surface of dried amorphous SiO2, with exposed Si atoms under strain and 1.4 free OH per square nanometre, N atom (bonded to 2 C and Hf, and to Si of the surface; one of 2 alike) of intact adsorbed HfCp(NMe2)3, adsorbed at an areal density of 0.69/nm²
functional: r²SCAN ΔSCF on r²SCAN+rVV10 geometries
remark: its lab check passed, but had no case like this; one small patch, and a learned potential made the glass; the surface is metastable, as it has a lower form; partly dissociated, with a bond stretched by over 18%
N 1s core-level binding energy (CLBE, from the surface's pre-adsorption vacuum level, aligned to one measured peak): 404.88 eV

amorphous Si3N4 with 4.3 F and 4.3 NH per nm², surface N atom (bonded to 3 Si; 2.1 Å below the surface's top heavy atom; one of 11 alike)
functional: r²SCAN ΔSCF on r²SCAN+rVV10 geometries
remark: its lab check passed, but had no case like this; one small patch, and a learned potential made the glass; the surface is metastable, as it has a lower form
nitrogen 1s ionisation energy referred to the vacuum level and calibrated against one measured line: 403.18 eV
nitrogen 1s core-electron binding energy shift (ΔCEBE) from the same level in the substrate: 0.36 eV
initial-state component of the N 1s binding energy shift with respect to the substrate line: 0.23 eV
N 1s final-state shift vs. the substrate line: 0.13 eV